Computed values

When CoNi₁₂Sb₃ (space group No. 123) is calculated with r2SCAN with spin–orbit coupling, the anisotropy constant K is 0.13 MJ/m³ and the magnetic anisotropy ΔE is 0.081 meV per magnetic atom. We ran r2SCAN with spin–orbit coupling on Ti₂V₂In (space group No. 139) and found that its anisotropy constant K is -0.11 MJ/m³ and its magnetic anisotropy ΔE is -0.029 meV per magnetic atom. When RaLaMgRuO₆ (space group No. 82) is calculated with r2SCAN with spin–orbit coupling, the anisotropy constant K is 0.20 MJ/m³ and the magnetic anisotropy ΔE is 0.16 meV per magnetic atom. We ran r2SCAN with spin–orbit coupling on Mn2NiAuN (space group P4/mmm) and found that its anisotropy constant K is 0.37 MJ/m³. We ran r2SCAN with spin–orbit coupling on Ra3IrO6 (space group C2/m) and found that its anisotropy constant K is 0.0058 MJ/m³ and its magnetic anisotropy ΔE is 0.0065 meV per magnetic atom. We ran r2SCAN with spin–orbit coupling on MgTi₂Se₄ (space group No. 12) and found that its anisotropy constant K is 0.34 MJ/m³ and its magnetic anisotropy ΔE is 0.16 meV per magnetic atom. When Fe2Ni5Si (space group Pbam) is calculated with r2SCAN with spin–orbit coupling, the anisotropy constant K is 0.16 MJ/m³, the magnetic anisotropy ΔE is 0.012 meV per magnetic atom, the magnetic anisotropy field H_K is 0.32 T and the magnetic hardness parameter √(K/(μ₀M_s²)) is 0.36. When Co4AgGa5 (space group P4/mmm) is calculated with r2SCAN with spin–orbit coupling, the anisotropy constant K is -0.11 MJ/m³ and the magnetic anisotropy ΔE is -0.021 meV per magnetic atom.